First-principles data

[transition-state theory on PBEsol] one adsorbed Ir atom at an A-type step (square microfacet) of Ir(111) with an alternating Ir–Mn step edge (remark: the same calculation in r2SCAN+rVV10 missed its lab check on barriers; the adatom is metastable, as it's lower once it enters or rearranges the surface; the added element's arrangement is assumed): Γ_edge per path for hops along the step foot at 25 °C = 1.6e-12 s⁻¹, Γ_edge per path for hops along the step foot at 100 °C = 1.4e-07 s⁻¹, Γ_edge per path for hops along the step foot at 250 °C = 0.054 s⁻¹, Γ_edge per path for hops along the step foot at 400 °C = 69 s⁻¹
[transition-state theory on RPBE with PBEsol's prefactor] single Ru adatom at a B step (with a triangular microfacet) of Ru(0001), with Ge in every third edge site (remark: the same calculation in r2SCAN+rVV10 missed its lab check on barriers; the adatom is metastable, as it's lower once it enters or rearranges the surface; functionals disagree on its spin; the added element's arrangement is assumed): Γ_edge per path for hops along the step foot at 25 °C = 18 s⁻¹, Γ_edge per path for hops along the step foot at 100 °C = 2900 s⁻¹, Γ_edge per path for hops along the step foot at 250 °C = 950000 s⁻¹, Γ_edge per path for hops along the step foot at 400 °C = 2.3e+07 s⁻¹
[transition-state theory on PBEsol] single Pt adatom at an A-type step on Pt(111) (remark: the same calculation in r2SCAN+rVV10 missed its lab check on barriers): Γ_edge per path for hops along the step foot at 25 °C = 0.0016 s⁻¹, Γ_edge per path for hops along the step foot at 100 °C = 1.9 s⁻¹, Γ_edge per path for hops along the step foot at 250 °C = 6300 s⁻¹, Γ_edge per path for hops along the step foot at 400 °C = 560000 s⁻¹
[transition-state theory on PBEsol with r²SCAN+rVV10's prefactor] lone Al adatom at a step of Cu(100) whose edge runs along a close-packed row (remark: the same calculation in r2SCAN+rVV10 missed its lab check on barriers): Γ_edge per path for hops along the step foot at 25 °C = 8.1e+06 s⁻¹, Γ_edge per path for hops along the step foot at 100 °C = 1.2e+08 s⁻¹, Γ_edge per path for hops along the step foot at 250 °C = 2.6e+09 s⁻¹, Γ_edge per path for hops along the step foot at 400 °C = 1.4e+10 s⁻¹
[transition-state theory on PBEsol with r²SCAN+rVV10's prefactor] lone Ta adatom at a step of Mo(110) whose edge runs along a close-packed row (remark: the same calculation in r2SCAN+rVV10 missed its lab check on barriers): Γ_edge per path for hops along the step foot at 25 °C = 47 s⁻¹, Γ_edge per path for hops along the step foot at 100 °C = 6500 s⁻¹, Γ_edge per path for hops along the step foot at 250 °C = 1.8e+06 s⁻¹, Γ_edge per path for hops along the step foot at 400 °C = 3.9e+07 s⁻¹
[transition-state theory on r²SCAN+rVV10 with PBEsol's prefactor] Rh/Rh(111), single adatom at a B-type step with alternating Rh and Al edge atoms (remark: this method missed its lab check on barriers; the adatom is metastable, as it's lower once it enters or rearranges the surface; the slab's magnetism may be an artefact; the added element's arrangement is assumed): Γ_edge per path for hops along the step foot at 25 °C = 46 s⁻¹, Γ_edge per path for hops along the step foot at 100 °C = 5900 s⁻¹, Γ_edge per path for hops along the step foot at 250 °C = 1.5e+06 s⁻¹, Γ_edge per path for hops along the step foot at 400 °C = 3.2e+07 s⁻¹
[transition-state theory on r²SCAN+rVV10 with RPBE's prefactor] a single Au adatom at an A step (with a square microfacet) of Ni(111) (remark: this method missed its lab check on barriers): Γ_edge per path for hops along the step foot at 25 °C = 3.6e+06 s⁻¹, Γ_edge per path for hops along the step foot at 100 °C = 5e+07 s⁻¹, Γ_edge per path for hops along the step foot at 250 °C = 1e+09 s⁻¹, Γ_edge per path for hops along the step foot at 400 °C = 5.4e+09 s⁻¹
[transition-state theory on PBEsol] lone Mo adatom at a step of Ta(110) whose edge runs along a close-packed row (remark: the same calculation in r2SCAN+rVV10 missed its lab check on barriers): Γ_edge per path for hops along the step foot at 25 °C = 2000 s⁻¹, Γ_edge per path for hops along the step foot at 100 °C = 130000 s⁻¹, Γ_edge per path for hops along the step foot at 250 °C = 1.5e+07 s⁻¹, Γ_edge per path for hops along the step foot at 400 °C = 2.1e+08 s⁻¹
[transition-state theory on PBEsol with r²SCAN+rVV10's prefactor] single Au adatom at a B-type step on Au(111) (remark: the same calculation in r2SCAN+rVV10 missed its lab check on barriers): Γ_edge per path for hops along the step foot at 25 °C = 170000 s⁻¹, Γ_edge per path for hops along the step foot at 100 °C = 4.3e+06 s⁻¹, Γ_edge per path for hops along the step foot at 250 °C = 1.7e+08 s⁻¹, Γ_edge per path for hops along the step foot at 400 °C = 1.3e+09 s⁻¹
[transition-state theory on RPBE] a single Ru adatom at an A step (with a square microfacet) of fcc Co(111) (remark: the same calculation in r2SCAN+rVV10 missed its lab check on barriers): Γ_edge per path for hops along the step foot at 25 °C = 1e+08 s⁻¹, Γ_edge per path for hops along the step foot at 100 °C = 8e+08 s⁻¹, Γ_edge per path for hops along the step foot at 250 °C = 8.1e+09 s⁻¹, Γ_edge per path for hops along the step foot at 400 °C = 2.9e+10 s⁻¹
[transition-state theory on RPBE with r²SCAN+rVV10's prefactor] single Al adatom at an A-type step on Al(111) (remark: the same calculation in r2SCAN+rVV10 missed its lab check on barriers): Γ_edge per path for hops along the step foot at 25 °C = 9e+06 s⁻¹, Γ_edge per path for hops along the step foot at 100 °C = 1.3e+08 s⁻¹, Γ_edge per path for hops along the step foot at 250 °C = 2.8e+09 s⁻¹, Γ_edge per path for hops along the step foot at 400 °C = 1.5e+10 s⁻¹
[transition-state theory on RPBE with r²SCAN+rVV10's prefactor] a single Cu adatom at a close-packed step of Ag(100) (remark: the same calculation in r2SCAN+rVV10 missed its lab check on barriers): Γ_edge per path for hops along the step foot at 25 °C = 7.1e+06 s⁻¹, Γ_edge per path for hops along the step foot at 100 °C = 1e+08 s⁻¹, Γ_edge per path for hops along the step foot at 250 °C = 2.1e+09 s⁻¹, Γ_edge per path for hops along the step foot at 400 °C = 1.1e+10 s⁻¹
[transition-state theory on PBEsol with r²SCAN+rVV10's prefactor] a single W adatom at a close-packed step of W(110) (remark: the same calculation in r2SCAN+rVV10 missed its lab check on barriers): Γ_edge per path for hops along the step foot at 25 °C = 0.0026 s⁻¹, Γ_edge per path for hops along the step foot at 100 °C = 2.7 s⁻¹, Γ_edge per path for hops along the step foot at 250 °C = 7100 s⁻¹, Γ_edge per path for hops along the step foot at 400 °C = 560000 s⁻¹